Simulation summary

With DFT-r2SCAN, we obtain for CsCl-type YCd (r2SCAN-optimized geometry) a Fermi velocity averaged over the Fermi surface of 5.02 ×10⁵ m/s.

Calculations on Tl-1212 TlSr2CaCu2O7 (r2SCAN-optimized geometry) with r2SCAN with spin–orbit coupling yield a Fermi velocity averaged over the Fermi surface of 4.87 ×10⁵ m/s.

With r2SCAN+rVV10, we obtain for Si(111), with one H on each top Si atom, after adsorbing 1.7 HF per nm² (1.15 nm² cell) (remark: a rebuilt layer, which a real surface needn't reach; from a provisional projection) a mean H-Si ICOHP for added H bonded to 1 Si of -6.25 eV and a ⟨ICOBI⟩(H–Si), added H, CN_Si = 1 of 0.91.

With HSE06 on r2SCAN geometries, we obtain for an O atom (of a hydroxyl; neighbours Ga at 1.95 Å (which has 5 O), Ga at 2.03 Å (6 O), In at 2.32 Å (5 O); H at 0.994 Å; 0.99 Å from the defect) at interstitial H (charge +1; as a hydroxyl; nearest metals Ga at 2.5 Å, Ga at 2.6 Å, Ga at 2.6 Å, In at 2.8 Å and In at 2.9 Å) in amorphous oxide of In and Ga in the atomic ratio 2:1 (remark: such values missed their lab check; a learned potential made the glass) a ¹⁷O QCC (C_Q) of -5.15 MHz and an EFG asymmetry parameter η of 0.81.

With RPBE at r2SCAN's lattice, we obtain for Al on the Si site (Al_Si) in alpha-quartz SiO2 (P3221, No. 154) (C2-symmetric defect with net charge -1) a ⟨d(Al–O)⟩ over 4 O neighbors of the defect Al of 1.746 Å.

Calculations on gaseous YFCl2 (name: dichlorofluoroyttrium) with ωB97M-V//ωB97X-D3(BJ) yield a Cl 3p character of the vertically ionized orbital of 98 % and an RMS radius of the vertically ionized orbital of 2.4 Å.

Calculations on the gas-phase reaction BH2OH → BHO + H2 with PBE0-D3(BJ) (remark: not checked against measurements) yield a reaction enthalpy at 298 K of 60.9 kJ/mol and an entropy of reaction at 298 K and 1 bar of 103 J/(mol K).

Calculations on the complex formed by an In vacancy defect and an O vacancy defect (Vac_In–Vac_O) in InGaZnO4 (P2/m, No. 10) (ordered-cation model, ground-state structure for each q) with HSEsol (remark: not checked against measurements) yield a relaxation volume ΔV_rel of the -1 charge state, Fermi energy at the valence band edge of 2.3 Å3, a relaxation volume ΔV_rel of the -1 charge state, Fermi energy at the conduction band edge of -1.4 Å3, a dE_f/dε_∥ ((001) biaxial strain, tension positive, charge state -1, E_F = E_VBM) of 12 meV/% and a slope of defect formation energy vs. tensile strain, uniaxial stress along [100], charge -1, Fermi level at the valence band edge of 41 meV/%.